{"compound": "Nb3CS2", "space_group": "R-3m", "method": "DFT (r2SCAN)", "crystallographic density D_x [g/cc]": 6.83, "energy above the lowest-energy combination of other phases [meV/atom]": 49, "cohesion energy [eV/atom]": 6.45, "DOS at E_F [per eV per atom]": 0.48}
{"compound": "CuZn4PS3", "space_group": "R3m", "method": "DFT (r2SCAN)", "crystallographic density D_x [g/cc]": 4.48, "energy above the lowest-energy combination of other phases [meV/atom]": 37, "cohesion energy [eV/atom]": 3.14}
{"compound": "Nd2TiO2Se3", "space_group": "C2221", "method": "DFT (r2SCAN)", "crystallographic density D_x [g/cc]": 5.90, "energy above the lowest-energy combination of other phases [meV/atom]": 33}
{"compound": "BaInSn", "space_group": "P3m1", "method": "DFT (r2SCAN)", "crystallographic density D_x [g/cc]": 5.77, "energy above the lowest-energy combination of other phases [meV/atom]": 29, "cohesion energy [eV/atom]": 3.24, "DOS at E_F [per eV per atom]": 0.42}